Formula  Space group  Functional  Remark  Result
PtAu3H  P3m1  r²SCAN  -  energy above competing phases 36 meV/atom; states at Fermi level 0.26 per eV per atom
Bi2Ir2O7  Fd-3m  r²SCAN  -  energy above competing phases -9 meV/atom; states at Fermi level 0.37 per eV per atom
CdIn2GeN4  I-42m  r²SCAN+rVV10  -  energy above competing phases 12 meV/atom
W5Mo  Cmmm  r²SCAN+rVV10  -  energy above competing phases 2 meV/atom; cohesive energy 8.00 eV/atom; states at Fermi level 0.42 per eV per atom
Li5Al10Nb3V2N20  P21  r²SCAN  -  energy above competing phases 37 meV/atom
Ti2VMoC4  R-3m  r²SCAN  -  energy above competing phases 85 meV/atom; states at Fermi level 0.41 per eV per atom
Mn7Ni4Al5  P4mm  r²SCAN  -  energy above competing phases 16 meV/atom; states at Fermi level 0.50 per eV per atom
Pb2TiSnO6  R3  r²SCAN  with spin-orbit coupling  energy above competing phases 52 meV/atom
Ca3Pd3Al  Cmcm  r²SCAN  -  energy above competing phases 16 meV/atom; states at Fermi level 0.45 per eV per atom
SmHgW2O8  P-1  r²SCAN+rVV10  -  energy above competing phases 36 meV/atom
Pr4TmPb3Ge  Cmc21  r²SCAN  -  energy above competing phases 34 meV/atom; states at Fermi level 0.44 per eV per atom
Li4Ag2PoTe2  P-3m1  r²SCAN+D4  with spin-orbit coupling  energy above competing phases 78 meV/atom
Au3Ge2Si3P6  I-43m  r²SCAN  -  energy above competing phases 35 meV/atom
SrC6F  P63/mmc  r²SCAN  -  energy above competing phases 19 meV/atom
BaBi6O  R-3m  r²SCAN  with spin-orbit coupling  energy above competing phases 53 meV/atom
AgZnAuSiTe4  I-4  r²SCAN  with spin-orbit coupling  energy above competing phases 42 meV/atom
Zr2Si  I4/mcm  r²SCAN  -  energy above competing phases -46 meV/atom; states at Fermi level 0.44 per eV per atom
In4GaN5  P21  r²SCAN+rVV10  -  energy above competing phases 15 meV/atom
monazite-type CaSO4  P21/c  r²SCAN+rVV10  -  energy above competing phases 30 meV/atom
KSiB3  R-3m  r²SCAN+rVV10  -  energy above competing phases 0 meV/atom
Sc7Ti4N12  P-1  r²SCAN  -  energy above competing phases 25 meV/atom; states at Fermi level 0.11 per eV per atom
LiMg2Sc2AsS4  C2/m  r²SCAN+rVV10  -  energy above competing phases 71 meV/atom
NaScTi2O6  P21/m  PBE0  -  energy above competing phases 11 meV/atom
Ta4GeSi7  P3212  r²SCAN  -  energy above competing phases 23 meV/atom; states at Fermi level 0.33 per eV per atom
MnFeSi2  P21  r²SCAN  -  energy above competing phases 33 meV/atom; cohesive energy 4.61 eV/atom; states at Fermi level 0.46 per eV per atom
TlSn4  R-3m  r²SCAN  with spin-orbit coupling  energy above competing phases 107 meV/atom
TeO2  P41212  HSE06  -  energy above competing phases -77 meV/atom
Ba3ThTl2Pb6  P-3m1  r²SCAN+rVV10  -  energy above competing phases 64 meV/atom
TiTa3  C2/m  r²SCAN  -  energy above competing phases 46 meV/atom; states at Fermi level 1.26 per eV per atom
W5Re3  P-4m2  r²SCAN  -  energy above competing phases 48 meV/atom; states at Fermi level 0.85 per eV per atom
BaTa2Se4  Pbcm  HSE06  with spin-orbit coupling  energy above competing phases 41 meV/atom
TiW3P4  P-6m2  r²SCAN  -  energy above competing phases -21 meV/atom; states at Fermi level 0.32 per eV per atom